Calculated properties

Within DFT (PBEsol), BaLaFeO$_4$ [I4mm] (remark: doubtful) is found to have a volume of 13.9 Å³ per atom.
Zr substituting for Ti in TiAl2 [Cmmm] (1 in 12) was studied in MACE-MPA-0 (machine-learned potential), where its substitution energy equals -0.11 eV.
A (010) slab of Co$_4$Pt$_3$Ni [Immm] (3.7 Å film) was studied in HISS, where its magnetic moment equals 1.39 μB per atom.
Within MACE-MPA-0 (machine-learned potential), Co$_4$Pt$_3$Pd$_2$Ni [P4/mmm] is found to have a shear modulus (Hill average) of 92.31 GPa, a Young's modulus (Hill average) of 240.7 GPa, an elastic constant C11 of 360.1 GPa, an elastic constant C12 of 98.17 GPa, an elastic constant C13 of 167.3 GPa and an elastic constant C33 of 258.6 GPa.
Hf substituting for W in NiWO4 [P2/c] (1 in 4) was studied in PBEsol+U (remark: not the ground state), where its net spin moment of the cell equals 6 μB and its largest spin moment on one atom equals 1.678 μB.
Within HSE06 hybrid DFT, bismuth-site lead (Pb$_{Bi}$) in YBiO$_3$ [C2/c] (1 in 8) is found to have a substitution energy of 1.59 eV.
Within TASK, an ultrathin sheet of Al$_2$B$_4$N$_5$P [R3] (1 layer) (remark: doubtful) is found to have an ionization energy of 5.39 eV.
Within DFT (PBEsol), a (11-20) slab of Co$_2$PdNi$_5$ [R3m] (6.3 Å film) is found to have a surface energy of 2.44 J/m².
MgScTiS$_4$ [Imma] was studied in HISS, where its largest spin moment on one atom equals 0.896 μB.
A neutral tantalum monovacancy (V$_{Ta}$) (next to 4 Nb and 4 Ta) in Ta$_4$Nb$_3$ [R-3m] (28-atom cell) was studied in HSE12s, where its density of states within about 0.4 eV of the Fermi level equals 1.051 states/eV per atom.
Within r2SCAN meta-GGA, a (100) slab of TiTa$_2$NbC$_4$ [I-4m2] (11.0 Å film) is found to have a surface energy of 1.75 J/m².
Cd$_2$Nb$_2$O$_7$ [C2/m] was studied in DFT (PBEsol), where its onset of strong absorption (10 per μm) equals 3.584 eV, its reflectance at 589 nm equals 13.72 %, its refractive index at 589 nm equals 2.177, its extinction coefficient at 589 nm equals 0.000, its refractive index at 193 nm equals 2.341 and its extinction coefficient at 193 nm equals 0.894.